Simulation summary

Task: estimate the BEEF-vdW result for Ti₃Mo₅ (Cmmm, orthorhombic) (remark: doubtful: it includes the strain energy of another functional's geometry).
Answer: E_f -0.06 eV atom⁻¹

Q: What does LAK give for La₂FeAlO₆ (P4/mmm, tetragonal) (remark: doubtful: it includes the strain energy of another functional's geometry)?
A: The E_f is -3.24 eV atom⁻¹.

Task: estimate the AM05 result for Hg₃S₂Te (Cc, monoclinic) (Cc order) (remark: doubtful: it includes the strain energy of another functional's geometry).
Answer: E_f -0.30 eV atom⁻¹

Task: estimate the HSE06+D3(BJ) result for MgHg₂ZnO₄ (Pmm2, orthorhombic) (remark: doubtful: it includes the strain energy of another functional's geometry).
Answer: E_f -1.01 eV atom⁻¹

Q: What does r2SCAN meta-GGA give for MgCd₃ZnS₃Se₂ (P1, triclinic) (P1 order with 47% unlike pairs)?
A: The E_f is -0.97 eV atom⁻¹.

Q: What does r2SCAN meta-GGA give for Pb2B2SiO7 (P-421m)?
A: The E_f is -2.26 eV atom⁻¹.

Task: estimate the SevenNet-0 (machine-learned potential) result for Ag₄PtCu₃ (C2/m, monoclinic).
Answer: E_f 0.07 eV atom⁻¹

Task: estimate the HSE06 hybrid DFT result for RhCu₇ (Fm3̄m, cubic).
Answer: E_f -0.01 eV atom⁻¹